Calculated properties

Compound & Symmetry & System & Functional & Remark & Result \\
\hline
Ga2Au3Ca & Cmmm, #65 & - & PBEsol & - & density of states within about 0.4 eV of the Fermi level 0.350 states/eV per atom; highest zone-centre vibration of the computed cell 235.3 cm⁻¹ \\
Bi3Pb4Au4Sb & P-43m, #215 & - & HSE06 & doubtful & density of states within about 0.4 eV of the Fermi level 0.280 states/eV per atom \\
ZnNiVTi3 & Imm2, #44 & - & PBEsol & - & density of states within about 0.4 eV of the Fermi level 0.998 states/eV per atom; shear modulus (Hill average) 48.38 GPa; Young's modulus (Hill average) 130.8 GPa; highest zone-centre vibration of the computed cell 310.1 cm⁻¹; Poisson's ratio (Hill average) 0.352; longitudinal speed of sound in a polycrystal 5.870 km/s \\
LiSeS7 & Cm, #8 & - & BEEF-vdW & - & density of states within about 0.4 eV of the Fermi level 0.296 states/eV per atom; energy of mixing from LiSe8 and LiS8 in the C2/m structure 1.319 meV/atom \\
Hf2Pd3PtAu2 & C222 & - & vdW-DF2 & - & density of states within about 0.4 eV of the Fermi level 0.360 states/eV per atom; energy of mixing from HfPd2Au and HfPt2Au in the I4/mmm structure -8.792 meV/atom \\
Ag8Au3Cu & C2/m, #12 & - & PBEsol & - & density of states within about 0.4 eV of the Fermi level 0.254 states/eV per atom; highest zone-centre vibration of the computed cell 183.3 cm⁻¹ \\
Au7Mn & I4/mmm, #139 & on the lattice of MnPt7 & r2SCAN & - & density of states within about 0.4 eV of the Fermi level 0.313 states/eV per atom; highest zone-centre vibration of the computed cell 217.9 cm⁻¹; largest spin moment on one atom 4.316 μB \\
Co2Rh2SrBaAs4 & C222, #21 & - & AM05 & - & density of states within about 0.4 eV of the Fermi level 0.770 states/eV per atom \\
AuNb4 & I4/m, #87 & - & vdW-DF3-opt2 & - & density of states within about 0.4 eV of the Fermi level 1.001 states/eV per atom \\
Ni3Sb & Pm-3m, #221 & - & LDA & - & density of states within about 0.4 eV of the Fermi level 0.784 states/eV per atom \\
HfZr3Pd2 & P4mm & - & PBEsol & - & density of states within about 0.4 eV of the Fermi level 0.706 states/eV per atom \\
AlB2-type scandium diboride & - & - & HSE06 & - & density of states within about 0.4 eV of the Fermi level 0.224 states/eV per atom \\
ordered Ba2Zn0.5Cd0.5 & P2/m, #10 & - & SG4 & - & density of states within about 0.4 eV of the Fermi level 1.004 states/eV per atom \\
In2Cu2Au2PtPd & C222, #21 & - & PBEsol & - & density of states within about 0.4 eV of the Fermi level 0.327 states/eV per atom; shear modulus (Hill average) 34.93 GPa; Young's modulus (Hill average) 97.79 GPa; highest zone-centre vibration of the computed cell 195.2 cm⁻¹; energy of mixing from PtAuCuIn and PdAuCuIn in the I-4m2 structure 0.443 meV/atom; Poisson's ratio (Hill average) 0.400 \\
RuPtAl2 & P4/mmm & - & r2SCAN & - & density of states within about 0.4 eV of the Fermi level 0.172 states/eV per atom; highest zone-centre vibration of the computed cell 352.6 cm⁻¹; energy of mixing from RuAl and PtAl in the Pm-3m structure -161.8 meV/atom \\
paramontroseite vanadium dioxide & Pnma, #62 & - & r²SCAN+SOC & - & density of states within about 0.4 eV of the Fermi level 0.417 states/eV per atom; largest spin moment on one atom 1.098 μB; largest orbital moment on one atom, in size 0.020 μB \\
SnHf3Se8 & P-3m1, #164 & - & HLE17 & - & density of states within about 0.4 eV of the Fermi level 0.206 states/eV per atom \\
NbTa3Hf2N6 & P-6m2, #187 & - & HSE06 & - & density of states within about 0.4 eV of the Fermi level 0.211 states/eV per atom \\
Rh3AsP & I2_12_12_1, #24 & - & optPBE-vdW & - & density of states within about 0.4 eV of the Fermi level 0.583 states/eV per atom \\
Al2YLa5C2 & I4/mmm, #139 & - & SCAN+rVV10 & - & density of states within about 0.4 eV of the Fermi level 0.631 states/eV per atom \\
MoVC & I-42d & - & r²SCAN+SOC & - & density of states within about 0.4 eV of the Fermi level 0.692 states/eV per atom \\
Ti3Si3Mo2Ru4 & I4/mmm, #139 & - & HSE06 & - & density of states within about 0.4 eV of the Fermi level 0.373 states/eV per atom; highest zone-centre vibration of the computed cell 425.2 cm⁻¹ \\
MoTiCN & P-6, #174 & - & BEEF-vdW & - & density of states within about 0.4 eV of the Fermi level 0.458 states/eV per atom \\
Pt3Se8 & R-3, #148 & - & HISS & - & density of states within about 0.4 eV of the Fermi level 0.237 states/eV per atom \\
Hf2Sc3LuC4 & C2, #5 & - & r2SCAN & - & density of states within about 0.4 eV of the Fermi level 0.345 states/eV per atom; highest zone-centre vibration of the computed cell 630.5 cm⁻¹; energy of mixing from Sc2HfC2 and Lu2HfC2 in the Immm structure 5.506 meV/atom \\
Zn2Pd3Ti & P4/mmm, #123 & - & vdW-DF-C09 & - & density of states within about 0.4 eV of the Fermi level 0.549 states/eV per atom; largest spin moment on one atom 0.046 μB \\
CuPt-type AgPd & - & - & HISS & - & density of states within about 0.4 eV of the Fermi level 0.191 states/eV per atom; highest zone-centre vibration of the computed cell 180.2 cm⁻¹ \\
SnAu2Mn2Mg & Imm2, #44 & - & PBEsol & not the ground state & density of states within about 0.4 eV of the Fermi level 0.723 states/eV per atom; spin polarisation near the Fermi level -39.00 %; highest zone-centre vibration of the computed cell 283.9 cm⁻¹; largest spin moment on one atom 3.649 μB \\
Pb6LaCa & Fm-3m, #225 & - & r2SCAN & - & density of states within about 0.4 eV of the Fermi level 0.495 states/eV per atom; highest zone-centre vibration of the computed cell 146.0 cm⁻¹ \\
La6Sc2SO & Fm-3m & - & LAK & - & density of states within about 0.4 eV of the Fermi level 1.136 states/eV per atom \\
Al2WTi3 & P4/mmm, #123 & - & WC & - & density of states within about 0.4 eV of the Fermi level 0.748 states/eV per atom \\
NiTa3 & Pm-3n, #223 & - & BEEF-vdW & doubtful: the average over energy may be far from the value at the Fermi level itself, and can even change the other way & density of states within about 0.4 eV of the Fermi level 1.042 states/eV per atom \\